At the DFT-r2SCAN level, rhombohedral NiCoMn5 (R3m) ((0001) in-plane biaxial strain of +2%) shows a density of states within about 0.2 eV of the Fermi level of 1.386 states/eV per atom, an energy relative to the unstrained cell of 15.29 meV/atom and a mean in-plane stress, positive in tension of 11.27 GPa. At the BLYP level, tetragonal Co4WTi5 (P4/mmm) shows a density of states within about 0.2 eV of the Fermi level of 1.052 states/eV per atom. According to mBEEF, hexagonal CrMo2N (P63/mmc) has a density of states within about 0.2 eV of the Fermi level of 0.595 states/eV per atom, a spin polarisation near the Fermi level of 44.17 % and a largest spin moment on one atom of 3.128 μB. At the revTPSS level, cubic In3S4 (P-43m) shows a density of states within about 0.2 eV of the Fermi level of 0.332 states/eV per atom. According to DFT-PBEsol, CoPt4Cu3 (P3m1) has a density of states within about 0.2 eV of the Fermi level of 0.681 states/eV per atom, a spin polarisation near the Fermi level of -36.93 % and a largest spin moment on one atom of 1.936 μB. At the LDA (VWN) level, IrPb2 (Fm-3m) shows a density of states within about 0.2 eV of the Fermi level of 0.419 states/eV per atom and a mean Fermi velocity of 7.383 10⁵ m/s. At the rev-vdW-DF2 level, Fe2AsI (R3m) (at 4.5 GPa) shows a density of states within about 0.2 eV of the Fermi level of 0.940 states/eV per atom, a mean Fermi velocity of 1.657 10⁵ m/s, a spin polarisation near the Fermi level of 42.28 % and a largest spin moment on one atom of 1.902 μB. At the DFT-r2SCAN level, monoclinic Ru7Al (P2/m) (constrained to the AlCu7 lattice) shows a density of states within about 0.2 eV of the Fermi level of 0.836 states/eV per atom. At the DFT-PBEsol level, Ni7Pd2 (P-31m) shows a density of states within about 0.2 eV of the Fermi level of 1.677 states/eV per atom, a spin polarisation near the Fermi level of -79.02 % and a largest spin moment on one atom of 0.690 μB. According to rev-vdW-DF2, MnPdSeS3 (Cm) (on the lattice of MnNiSeS3) has a density of states within about 0.2 eV of the Fermi level of 0.430 states/eV per atom, a spin polarisation near the Fermi level of -29.37 % and a largest spin moment on one atom of 2.467 μB. At the WC level, A15 IrTi3 (remark: doubtful: the cells may differ in a second way, such as a distortion that only some of them made, so their differences needn't come from the stated change) shows a density of states within about 0.2 eV of the Fermi level of 1.386 states/eV per atom. At the DFT-PBEsol level, tetragonal NiCu2Ir (I4/mmm) ((100) in-plane biaxial strain of -2.4%) shows a density of states within about 0.2 eV of the Fermi level of 1.499 states/eV per atom, a mean Fermi velocity of 1.885 10⁵ m/s, a spin polarisation near the Fermi level of -31.70 %, a largest spin moment on one atom of 0.358 μB, an energy relative to the unstrained cell of 7.407 meV/atom and a mean in-plane stress, positive in tension of -4.557 GPa. At the DFT-HSE06 level, hexagonal ZnAuAs (P63mc) shows a density of states within about 0.2 eV of the Fermi level of 0.082 states/eV per atom. At the vdW-DF2 level, tetragonal Al2PtRh (P4/mmm) shows a density of states within about 0.2 eV of the Fermi level of 0.344 states/eV per atom, a mean Fermi velocity of 6.811 10⁵ m/s, a shear modulus (Hill average) of 58.17 GPa, a Young's modulus (Hill average) of 155.5 GPa, an elastic constant C11 of 226.3 GPa and an elastic constant C12 of 120.4 GPa. According to DFT-r2SCAN, tetragonal IrFeCaGe2 (I-4m2) ((100) in-plane biaxial strain of +0.75%) has a density of states within about 0.2 eV of the Fermi level of 0.525 states/eV per atom, a spin polarisation near the Fermi level of -9.24 %, a largest spin moment on one atom of 2.815 μB, an energy relative to the unstrained cell of 1.084 meV/atom and a mean in-plane stress, positive in tension of 1.337 GPa. According to DFT (LDA), vacancy-ordered double perovskite potassium hexabromoosmate has a density of states within about 0.2 eV of the Fermi level of 0.598 states/eV per atom, a spin polarisation near the Fermi level of -81.97 % and a largest spin moment on one atom of 1.367 μB.